Computed values

4H-carbon (ε = +1.6% along [0001], all other strain components zero) was studied in DFT (PBEsol), where its static dielectric constant equals 5.9. In the lab, unstrained C (diamond, Fd-3m) shows a static permittivity of 5.5. Within DFT (PBEsol), K₂ClBr (C2/m) is found to have a static dielectric constant of 5.4.